First-principles data

[DFT (r2SCAN)] sodium at the coincidence-lattice interface of copper (111) with the (0001) face of β-phase Si3N4, area per solute 0.50 nm², supercell with 9:1 surface cells, rotation angle 0°, in-plane strains in Si3N4 of -0.3% and -0.3% (remark: not checked against measurements; an idealized interface, with no sites tried inside the Si3N4; may not be fully relaxed; the conductor would break within itself first; the fracture surfaces are metastable): E_seg,FS (solute, bulk Cu substitutional site to Cu fracture surface, negative if bound) = -2.96 eV
[DFT (r2SCAN)] Si at the Σ13 (431)[-111] symmetric tilt grain boundary in fcc Cu, one solute atom per 0.98 nm² (remark: not checked against measurements): segregation energy to the free surface, referenced to a substitutional solute in bulk Cu, without solute migration to another surface site after cleavage (negative favours segregation) = -0.46 eV
[DFT (r2SCAN)] Ni at the Cu(111)/Ti(0001) coincidence interface, 0.66 nm² of interface per solute atom, supercell with 4:3 surface cells, rotation angle 30°, in-plane strains in Ti of -0.6% and -0.6% (remark: not checked against measurements; an idealized interface, with no sites tried inside the Ti; the conductor would break within itself first): E_seg,FS (solute, bulk Cu substitutional site to Cu fracture surface, negative if bound) = 0.03 eV
[DFT (r2SCAN)] Be at the Cu(111)/Ru(0001) coincidence interface, 0.72 nm² of interface per solute atom, supercell with 13:12 surface cells, rotation angle 16.1°, in-plane strains in Ru of -2.7% and -2.7% (remark: not checked against measurements; an idealized interface, with no sites tried inside the Ru; the conductor would break within itself first): E_seg,FS (solute, bulk Cu substitutional site to Cu fracture surface, negative if bound) = 0.01 eV
[DFT (r2SCAN)] P at the coincidence interface of Cu(111) with Al-terminated wurtzite AlN(0001), one solute atom per 0.72 nm², matched at 13:9 surface cells, rotated by 13.9°, AlN strained by -2.2% and -2.2% (remark: not checked against measurements; an idealized interface, with no sites tried inside the AlN; the conductor would break within itself first): E_seg,FS (solute, bulk Cu substitutional site to Cu fracture surface, negative if bound) = -1.00 eV
[DFT (r2SCAN)] antimony at the coincidence-lattice interface of copper (111) with the titanium-terminated (111) face of TiN, area per solute 0.66 nm², supercell with 4:3 surface cells, rotation angle 30°, in-plane strains in TiN of -2.4% and -2.4% (remark: not checked against measurements; an idealized interface, with no sites tried inside the TiN; the conductor would break within itself first): E_seg,FS (solute, bulk Cu substitutional site to Cu fracture surface, negative if bound) = -1.94 eV